Computed values

| formula | space group | system | theory | remark | formation energy E_f [eV] |
|---|---|---|---|---|---|
| alpha-AlNaO2 | R-3m | V_O× center, +1.2% biaxial strain in the (0001) plane of the ordered structure, 28-atom supercell, referenced to the pure elements | MACE-MPA-0 (machine-learned potential) | - | 7.92 |
| Ni3PtSi4 | Pm | neutral C interstitial, 32-atom cell, from the pure elements | PBEsol | - | 2.87 |
| 4H-ZnS | - | Cu_i× center, 32-site supercell, μ_S at the S-rich limit | MACE-MPA-0 (machine-learned potential) | - | 1.38 |
| Mg2AgZn | Fm-3m | neutral Mg-on-Ag antisite, 32-atom cell, from the pure elements | r²SCAN | doubtful | 0.56 |
| Zr3CN2 | P-3m1 | neutral Zr vacancy (next to 6 N), 24-atom cell, from the pure elements | PET-OMat-S (machine-learned potential) | - | 3.65 |
| HgZn2Sn3P6 | P-4m2 | neutral P-on-Zn antisite, 24-atom cell, from the pure elements | PBEsol | doubtful: it includes the strain energy of another functional's geometry | 2.50 |
| SnGeSi | P3m1 | Si_Sn× center (next to 1 Ge and 3 Si), relative to the pure elements, supercell of 36 atoms | PBE+D3(BJ) | doubtful: it includes the strain energy of another functional's geometry | 0.04 |
| Al3Ga2InN6 | P3m1 | In_Al× center (site 2 of 3), relative to the pure elements, supercell of 36 atoms | PET-OMat-S (machine-learned potential) | - | 3.08 |
| ZrVAl6 | P4/mmm | neutral Al-on-V antisite, 32-atom cell, from the pure elements | PBE | doubtful: it includes the strain energy of another functional's geometry | 0.88 |
| Cd3MgTe4 | P3m1 | V_Te× center (site 2 of 4), relative to the pure elements, supercell of 32 atoms | PET-OMat-S (machine-learned potential) | - | 2.37 |
| Ge4SSe2Te | Pm | V_Se× center (site 2 of 2), relative to the pure elements, supercell of 32 atoms | SevenNet-l3i5 (machine-learned potential) | doubtful: it includes the strain energy of another functional's geometry | 1.83 |
| Ge | P43212 | neutral Cu interstitial, 24-atom cell, from the pure elements | LDA | doubtful: it includes the strain energy of another functional's geometry | 0.75 |
| GaLaMg | P31m | V_La× center, relative to the pure elements, supercell of 27 atoms | r²SCAN | - | 3.18 |
| β-NaS | - | V_S× center, 32-site supercell, μ_S at the S-rich limit | r²SCAN | - | 0.90 |
| Nb5CN4 | I4/m | V_Nb× center (next to 2 C and 4 N), relative to the pure elements, supercell of 30 atoms | PBE | - | 0.67 |
| NbTaLi2O6 | R3 | Nb_Ta× center, relative to the pure elements, supercell of 40 atoms | MACE-MPA-0 (machine-learned potential) | - | 1.20 |
| NaBiSSe | R3m | neutral Na vacancy, 28-atom cell, from the pure elements | MACE-MPA-0 (machine-learned potential) | - | 1.86 |
| ZrHfSiGeO8 | I-4m2 | V_O× center (next to 1 Ge), relative to the pure elements, supercell of 36 atoms | PBEsol | - | 3.77 |
| Nb3TaP4 | C2 | Nb_Ta× center, relative to the pure elements, supercell of 32 atoms | PBE | doubtful: it includes the strain energy of another functional's geometry | -0.15 |
| Ge4Si | C2/m | neutral Ge vacancy (site 2 of 4), 30-atom cell, Ge-rich | PET-OMat-S (machine-learned potential) | - | 2.46 |
| Ge7Si | Amm2 | Ge_Si× center, 32-site supercell, μ_Ge at the Ge-rich limit | PBEsol | - | 0.03 |
| NbMoS2Se2 | P-6m2 | neutral Mo vacancy, 24-atom cell, from the pure elements | optB88-vdW | doubtful: it includes the strain energy of another functional's geometry | 4.73 |
| Al4PtCo2Ru | Cmmm | Al_Pt× center, biaxial ε_∥ = -1.5% on (001) ≡ {100}_tet, 32 atoms/cell, μ_i from the pure elements | TPSS | doubtful: it includes the strain energy of another functional's geometry | 2.05 |
| C15 Zn2Mg | Fd-3m | V_Mg× center, 24-site supercell, μ_Mg at the Mg-rich limit | PBE | - | 0.95 |
| BiSb3Te6 | - | V_Te× center (site 6 of 6) in a sheet, relative to the pure elements, supercell of 20 atoms | LDA | - | 1.31 |
| HfTi3CN | Amm2 | neutral C-on-N antisite, 24-atom cell, from the pure elements | PET-OMAD-S (machine-learned potential) | - | 2.33 |
| Cs2Rb2Cl3Br | Pmm2 | neutral Cs vacancy (site 2 of 2), under +0.8% of biaxial strain in the (100) plane ({110} on the underlying tetragonal axes), 32-atom cell, from the pure elements | LDA | doubtful: it includes the strain energy of another functional's geometry | 4.93 |
| In2AsP | P-4m2 | V_In× center, relative to the pure elements, supercell of 32 atoms | revPBE | doubtful: it includes the strain energy of another functional's geometry | 2.94 |
| Al2Ga3InN6 | Cm | V_N× center (next to 1 Al, 1 Ga and 2 In), relative to the pure elements, supercell of 36 atoms | PBE | - | 2.36 |
| AlGaIn4N6 | P3m1 | V_N× center (site 6 of 6), relative to the pure elements, supercell of 36 atoms | PBEsol | - | 1.39 |
| BiNb6Sb | Pm-3 | V_Bi× center, relative to the pure elements, supercell of 32 atoms | PET-OMAD-S (machine-learned potential) | - | 3.43 |
| MoWS2Se2 | P-6m2 | V_Mo× center, relative to the pure elements, supercell of 24 atoms | LDA | - | 7.01 |